Simulation summary

| formula | symmetry | theory | result |
|---|---|---|---|
| Co$_3$Be$_2$Si | P-3m1 | r²SCAN | mean interband ε2 from 800 to 2500 nm 17 |
| Ta$_4$Nb$_4$W | I4/mmm | r²SCAN | absorption of a small sphere in water (400 to 700 nm) 14 μm²/μm³; absorption of a small sphere in water (700 to 1350 nm) 4.9 μm²/μm³ |